| Compound | Case | Method | Remark | Reaction energy of the ligand's uptake [eV] |
|---|---|---|---|---|
| (110)-oriented ZnF2 surface | reaction Zn* + F* + Zn(C2H5)2(g) → Zn(C2H5)* + ZnF(C2H5)(g) at a top Zn atom (originally bonded to 5 F), surface area of 1.65 nm² per cell | r2SCAN+rVV10 | not checked against measurements; a state may be metastable | 0.82 |
| (100)-oriented HfF4 surface | reaction Hf* + F* + SiBr4(g) → HfBr* + SiFBr3(g) at a top Hf atom (originally bonded to 6 F), surface area of 1.52 nm² per cell | RPBE//r2SCAN+rVV10 | not checked against measurements | -0.06 |
| (0001) surface of fluorinated α-Al2O3, 10.2 F atoms/nm² | reaction Al(C2H5)2* + F* + C2H6(g) → Al(C2H5)3* + HF(g) at a top Al atom (originally bonded to 3 F and 3 O), 1.37 nm² cell of a rebuilt version of the surface | r2SCAN+rVV10 | not checked against measurements; a state may be metastable; the starting site has a lower form; the surface has many rebuilt forms, and lower ones may exist | 2.50 |
| clean (111) surface of bixbyite In2O3 | reaction In* + Hhfac(g) → In(hfac)* + H* (on O) at a top In atom (originally bonded to 5 O), surface area of 1.78 nm² per cell | ωB97M-V//r2SCAN+rVV10 | not checked against measurements; a state may be metastable | -2.54 |
| (01-12)-oriented InF3 surface | reaction InI* + F* + HI(g) → InI2* + HF(g) at a top In atom (originally bonded to 6 F), surface area of 1.17 nm² per cell | RPBE//r2SCAN+rVV10 | not checked against measurements; a state may be metastable | 0.24 |
| amorphous HfO2 with 6.7 F per nm² | reaction Hf* + NH3(g) → Hf(NH3)* at a top Hf atom (originally bonded to 5 F and 1 O), 1.19 nm² cell | rev-vdW-DF2//r2SCAN+rVV10 | not checked against measurements; a state may be metastable; one patch of a glass that a learned potential made; the surface is metastable, as it has a lower form | -1.23 |
| six-coordinated surface site of GaF3(01-12) | reaction Ga(hfac)* + F* + Hhfac(g) → Ga(hfac)2* + HF(g) at a top Ga atom (originally bonded to 6 F), surface area of 2.01 nm² per cell | RPBE//r2SCAN+rVV10 | not checked against measurements; a state may be metastable | 1.81 |
| (001)-oriented SnF4 surface | reaction Sn* + pyridine(g) → Sn(py)* (py = pyridine) at a top Sn atom (originally bonded to 6 F), surface area of 1.65 nm² per cell | RPBE//r2SCAN+rVV10 | not checked against measurements | -1.28 |
| AgCl(100) | reaction Ag(PMe3)* + PMe3(g) → Ag(PMe3)2* at a top Ag atom (originally bonded to 4 Cl), 1.81 nm² cell | ωB97M-V//r2SCAN+rVV10 | not checked against measurements; a state is an ion pair, not a neutral adsorbed molecule; a state may be metastable; the whole slab distorted, so it may not be the real surface | -0.68 |
| fluorinated hexagonal wurtzite (P6_3mc) ZnO(10-10) with 11.9 F/nm² | reaction Zn* + F* + SiBr4(g) → ZnBr* + SiFBr3(g) at a top Zn atom (originally bonded to 4 F and 1 O), surface area of 1.34 nm² per cell | HSE06-D3(BJ)//r2SCAN+rVV10 | not checked against measurements; the surface is metastable, as it has a lower form | -1.34 |
| MgCl2(10-14) | reaction Mg* + Cl* + H2O(g) → Mg(OH)* + HCl(g) at a top Mg atom (originally bonded to 5 Cl), 1.56 nm² cell | RPBE//r2SCAN+rVV10 | not checked against measurements | -0.01 |
| (110)-oriented MgF2 surface | reaction Mg* + PMe3(g) → Mg(PMe3)* at a top Mg atom (originally bonded to 5 F), surface area of 1.58 nm² per cell | HSE06-D3(BJ)//r2SCAN+rVV10 | not checked against measurements | -1.51 |
| α-AlF3(11-20) slab | reaction Al* + CO(g) → Al(CO)* at a top Al atom (originally bonded to 5 F), surface area of 1.39 nm² per cell | r2SCAN+rVV10 | not checked against measurements | -0.87 |
| F-terminated m-HfO2(-111) (18.3 F nm⁻²) | reaction HfCl* + F* + SiCl4(g) → HfCl2* + SiFCl3(g) at a top Hf atom (originally bonded to already come out onto the surface, 6.3 Å from its site, and has 6 F), 1.31 nm² cell of a rebuilt version of the surface | RPBE//r2SCAN+rVV10 | not checked against measurements; the surface has many rebuilt forms, and lower ones may exist; the surface is metastable, as it has a lower form | -0.15 |
| clean m-ZrO2(-111) | reaction Zr* + Hdmae(g) → Zr(dmae)* + H* (on O) (dmae = 2-dimethylaminoethoxide) at a top Zr atom (originally bonded to 6 O), surface area of 1.33 nm² per cell | ωB97M-V//r2SCAN+rVV10 | not checked against measurements | -2.86 |
| La2O3(0001) (hexagonal, bare surface) | reaction La* + Hhfac(g) → La(hfac)* + H* (on O) at a top La atom (originally bonded to 6 O), surface area of 1.20 nm² per cell | RPBE//r2SCAN+rVV10 | not checked against measurements | -0.55 |
| (0001)-oriented LaF3 surface | reaction La* + F* + CH4(g) → La(CH3)* + HF(g) at a top La atom (originally bonded to 9 F), surface area of 1.33 nm² per cell | r2SCAN+rVV10 | not checked against measurements | 3.04 |
| (111)-oriented SrF2 surface | reaction Sr(acac)* + F* + Sn(acac)2(g) → Sr(acac)2* + SnF(acac)(g) at a top Sr atom (originally bonded to 7 F), surface area of 1.29 nm² per cell | RPBE//r2SCAN+rVV10 | not checked against measurements; crowded by its periodic images | 0.84 |
| (10-14)-oriented MnCl2 surface | reaction Mn(NH3)* + NH3(g) → Mn(NH3)2* at a top Mn atom (originally bonded to 5 Cl), surface area of 1.58 nm² per cell | rev-vdW-DF2//r2SCAN+rVV10 | not checked against measurements | -0.71 |
| (100)-oriented LiF surface | reaction Li* + F* + HNMe2(g) → Li(NMe2)* + HF(g) at a top Li atom (originally bonded to 5 F), surface area of 1.18 nm² per cell | ωB97M-V//r2SCAN+rVV10 | not checked against measurements | 2.94 |
| β-phase ZrF4(100) with a single added ZrF4 unit | reaction Zr(NMe2)* + F* + Ga(NMe2)3(g) → Zr(NMe2)2* + GaF(NMe2)2(g) at the added Zr atom (originally bonded to 6 F), surface area of 1.54 nm² per cell | r2SCAN+rVV10 | not checked against measurements; a state may be metastable | 0.28 |
| GaN(0001), with three F for every four top Ga atoms | reaction Ga* + F* + SiCl4(g) → GaCl* + SiFCl3(g) at a top Ga atom (originally bonded to 3 N and 3 F), surface area of 1.40 nm² per cell | HSE06-D3(BJ)//r2SCAN+rVV10 | not checked against measurements; the polar slab has an unscreened field | -1.08 |
| fluorinated rutile SnO2(110), with 9.3 F per nm² | reaction Sn* + F* + HCOOH(g) → Sn(HCOO)* + HF(g) at a top Sn atom (originally bonded to 5 O and 1 F), 1.29 nm² cell | ωB97M-V//r2SCAN+rVV10 | not checked against measurements; a state may be metastable; sensitive to the slab's thickness | 0.08 |
| 5-coordinated surface site of ScF3 (100) | reaction Sc(OCH3)2* + F* + Si(CH3)3(OCH3)(g) → Sc(OCH3)3* + SiF(CH3)3(g) at a top Sc atom (originally bonded to 5 F), surface area of 1.62 nm² per cell | HSE06-D3(BJ)//r2SCAN+rVV10 | not checked against measurements; a state may be metastable | 0.41 |